r2SCAN meta-GGA gives a Ta<sub>W</sub><sup>0</sup> center (site 2 of 3) in MoTa<sub>3</sub>W<sub>2</sub> [Cmmm] (supercell size: 36 atoms) an average displacement of first-nearest-neighbor atoms away from the defect site of 0.029 Å and a maximum atomic displacement in the host lattice of 0.030 Å.
r2SCAN meta-GGA predicts that a v<sub>Al</sub><sup>0</sup> center (site 6 of 6) in Al<sub>6</sub>As<sub>3</sub>P<sub>2</sub>Sb [Pmm2] (supercell size: 24 atoms) has an average displacement of first-nearest-neighbor atoms away from the defect site of -0.322 Å and a maximum atomic displacement in the host lattice of 0.487 Å.
r2SCAN meta-GGA predicts that a v<sub>Sr</sub><sup>0</sup> center (site 1 of 2) in O<sub>9</sub>ScSr<sub>3</sub>Ti<sub>2</sub> [P-3m1] (supercell size: 30 atoms) has an average displacement of first-nearest-neighbor atoms away from the defect site of 0.044 Å and a maximum atomic displacement in the host lattice of 0.109 Å.
r2SCAN meta-GGA gives a v<sub>S</sub><sup>0</sup> center (site 2 of 2) in BaCu<sub>2</sub>GeS<sub>4</sub> [P3<sub>1</sub>21] (supercell size: 24 atoms) an average displacement of first-nearest-neighbor atoms away from the defect site of 0.185 Å and a maximum atomic displacement in the host lattice of 0.536 Å.
r2SCAN meta-GGA gives an Al<sub>Ga</sub><sup>0</sup> center (site 3 of 3) in Al<sub>3</sub>As<sub>7</sub>Ga<sub>3</sub>In [Cm] (supercell size: 42 atoms) an average displacement of first-nearest-neighbor atoms away from the defect site of -0.002 Å and a maximum atomic displacement in the host lattice of 0.005 Å.
r2SCAN meta-GGA predicts that a v<sub>Ag</sub><sup>0</sup> center (next to 9 Ag and 3 Au) in Ag<sub>3</sub>Au [C2/m] (supercell size: 36 atoms) has an average displacement of first-nearest-neighbor atoms away from the defect site of -0.038 Å and a maximum atomic displacement in the host lattice of 0.059 Å.
r2SCAN meta-GGA gives a neutral Zn vacancy (site 2 of 2) in MgRh4Zn3 [R-3m] (32-atom cell) an average displacement of first-nearest-neighbor atoms away from the defect site of -0.045 Å and a maximum atomic displacement in the host lattice of 0.118 Å.
r2SCAN meta-GGA gives a v<sub>Al</sub><sup>0</sup> center (site 3 of 4) in Al<sub>5</sub>Fe [P2<sub>1</sub>/m] (supercell size: 36 atoms) an average displacement of first-nearest-neighbor atoms away from the defect site of -0.046 Å and a maximum atomic displacement in the host lattice of 0.181 Å.
r2SCAN meta-GGA gives a Mo<sub>Nb</sub><sup>0</sup> center in As<sub>3</sub>MoNb [C2/m] (supercell size: 30 atoms) an average displacement of first-nearest-neighbor atoms away from the defect site of -0.033 Å and a maximum atomic displacement in the host lattice of 0.058 Å.
r2SCAN meta-GGA predicts that a neutral tungsten vacancy (VW) (site 1 of 2) in W2NbTiN4 [Amm2] (24-atom cell) has an average displacement of first-nearest-neighbor atoms away from the defect site of 0.124 Å and a maximum atomic displacement in the host lattice of 0.159 Å.
r²SCAN+D3(BJ) predicts that a v<sub>Ta</sub><sup>0</sup> center (next to 1 S and 5 Se) in Hf<sub>3</sub>S<sub>2</sub>Se<sub>8</sub>Ta<sub>2</sub> [Cm] (supercell size: 30 atoms) has an average displacement of first-nearest-neighbor atoms away from the defect site of -0.009 Å and a maximum atomic displacement in the host lattice of 0.280 Å.
GGA-PBEsol predicts that a neutral Fe vacancy (next to 4 Co and 4 Fe) in MnFe3Co [I4mm] (25-atom cell) has an average displacement of first-nearest-neighbor atoms away from the defect site of -0.042 Å and a maximum atomic displacement in the host lattice of 0.051 Å.
r2SCAN meta-GGA predicts that a v<sub>Au</sub><sup>0</sup> center in AuSiY [P-6m2] (supercell size: 36 atoms) has an average displacement of first-nearest-neighbor atoms away from the defect site of -0.063 Å and a maximum atomic displacement in the host lattice of 0.088 Å.
r2SCAN meta-GGA predicts that a neutral Zn-on-Ga antisite in MgAg3ZnGa [P21/m] (36-atom cell) has an average displacement of first-nearest-neighbor atoms away from the defect site of -0.022 Å and a maximum atomic displacement in the host lattice of 0.048 Å.
r²SCAN+rVV10 gives a v<sub>Mo</sub><sup>0</sup> center (next to 4 S and 2 Te) in ordered MoS<sub>1.5</sub>Te<sub>0.5</sub> [C2/m] (supercell size: 24 atoms) an average displacement of first-nearest-neighbor atoms away from the defect site of -0.007 Å and a maximum atomic displacement in the host lattice of 0.490 Å.
r2SCAN meta-GGA predicts that a Cu<sub>S</sub><sup>0</sup> center in Cu<sub>2</sub>GeS<sub>2</sub>Se<sub>2</sub>Zn [Fmm2] (supercell size: 40 atoms) has an average displacement of first-nearest-neighbor atoms away from the defect site of 0.119 Å and a maximum atomic displacement in the host lattice of 0.387 Å.
r2SCAN meta-GGA gives a v<sub>Mg</sub><sup>0</sup> center (site 2 of 2) in magnesium orthogermanate [R-3] (supercell size: 42 atoms) an average displacement of first-nearest-neighbor atoms away from the defect site of 0.550 Å and a maximum atomic displacement in the host lattice of 1.288 Å.
r2SCAN meta-GGA gives an Y<sub>La</sub><sup>0</sup> center in La<sub>6</sub>S<sub>8</sub>Y [I4/mmm] (supercell size: 30 atoms) an average displacement of first-nearest-neighbor atoms away from the defect site of -0.090 Å and a maximum atomic displacement in the host lattice of 0.094 Å.
r2SCAN meta-GGA predicts that a neutral Ba vacancy in BaZnCr2O8 [R-3] (48-atom cell) has an average displacement of first-nearest-neighbor atoms away from the defect site of 0.070 Å and a maximum atomic displacement in the host lattice of 0.082 Å.
HSE06 hybrid DFT gives a v<sub>O</sub><sup>0</sup> center (4-fold site) in BaMnO<sub>8</sub>S<sub>2</sub> [R-3] (supercell size: 36 atoms) an average displacement of first-nearest-neighbor atoms away from the defect site of -0.205 Å and a maximum atomic displacement in the host lattice of 0.208 Å.
r2SCAN meta-GGA predicts that an As<sub>Ga</sub><sup>0</sup> center (site 1 of 8) in ordered GaP<sub>0.25</sub>As<sub>0.75</sub> [Cm] (supercell size: 32 atoms) has an average displacement of first-nearest-neighbor atoms away from the defect site of 0.134 Å and a maximum atomic displacement in the host lattice of 0.186 Å.
r2SCAN meta-GGA gives a v<sub>Fe</sub><sup>0</sup> center (site 1 of 3) in Co<sub>6</sub>Fe<sub>5</sub>Ge [Immm] (supercell size: 24 atoms) an average displacement of first-nearest-neighbor atoms away from the defect site of 0.024 Å and a maximum atomic displacement in the host lattice of 0.051 Å.
r2SCAN meta-GGA gives a Ni<sub>Zr</sub><sup>0</sup> center in Al<sub>3</sub>CuNiPdZr<sub>3</sub> [P-6] (supercell size: 27 atoms) an average displacement of first-nearest-neighbor atoms away from the defect site of -0.066 Å and a maximum atomic displacement in the host lattice of 0.182 Å.
r2SCAN meta-GGA gives a v<sub>Mo</sub><sup>0</sup> center (site 3 of 5) in Ir<sub>4</sub>Mo<sub>5</sub>Pt<sub>2</sub>W [Pmm2] (supercell size: 48 atoms) an average displacement of first-nearest-neighbor atoms away from the defect site of -0.018 Å and a maximum atomic displacement in the host lattice of 0.077 Å.
r2SCAN meta-GGA predicts that a v<sub>Ir</sub><sup>0</sup> center in AlIr<sub>2</sub>Mg<sub>2</sub> [Immm] (supercell size: 30 atoms) has an average displacement of first-nearest-neighbor atoms away from the defect site of 0.023 Å and a maximum atomic displacement in the host lattice of 0.087 Å.
r2SCAN meta-GGA predicts that an Al<sub>Ti</sub><sup>0</sup> center (next to 4 Al, 6 Nb and 4 Ti) in Al<sub>2</sub>Nb<sub>2</sub>Ti<sub>3</sub> [R-3m] (supercell size: 28 atoms) has an average displacement of first-nearest-neighbor atoms away from the defect site of 0.001 Å and a maximum atomic displacement in the host lattice of 0.078 Å.
r2SCAN meta-GGA predicts that a v<sub>Y</sub><sup>0</sup> center in In<sub>3</sub>N<sub>7</sub>Sc<sub>2</sub>Y<sub>2</sub> [C2/m] (supercell size: 42 atoms) has an average displacement of first-nearest-neighbor atoms away from the defect site of 0.169 Å and a maximum atomic displacement in the host lattice of 0.189 Å.
r2SCAN meta-GGA predicts that a v<sub>Ti</sub><sup>0</sup> center in FeGeRuTi [F-43m] (supercell size: 32 atoms) (remark: doubtful) has an average displacement of first-nearest-neighbor atoms away from the defect site of -0.058 Å and a maximum atomic displacement in the host lattice of 0.123 Å.
r²SCAN+rVV10 predicts that a v<sub>S</sub><sup>0</sup> center (site 2 of 3) in MoS<sub>3</sub>TaTe [Imm2] (supercell size: 24 atoms) has an average displacement of first-nearest-neighbor atoms away from the defect site of -0.008 Å and a maximum atomic displacement in the host lattice of 0.126 Å.
r²SCAN+rVV10 gives a v<sub>Se</sub><sup>0</sup> center (site 3 of 5) in GeS<sub>3</sub>Se<sub>5</sub>Sn<sub>3</sub> [P3m1] (supercell size: 48 atoms) an average displacement of first-nearest-neighbor atoms away from the defect site of -0.008 Å and a maximum atomic displacement in the host lattice of 0.628 Å.
r2SCAN meta-GGA predicts that an Ir<sub>Ge</sub><sup>0</sup> center (site 1 of 2) in Ge<sub>4</sub>Ir<sub>4</sub>LaSr [P4/mmm] (supercell size: 30 atoms) has an average displacement of first-nearest-neighbor atoms away from the defect site of -0.010 Å and a maximum atomic displacement in the host lattice of 0.115 Å.
GGA-PBEsol gives a v<sub>Sb</sub><sup>0</sup> center (site 1 of 5) in Bi<sub>5</sub>Sb<sub>7</sub> [Cm] (supercell size: 36 atoms) an average displacement of first-nearest-neighbor atoms away from the defect site of -0.259 Å and a maximum atomic displacement in the host lattice of 1.405 Å.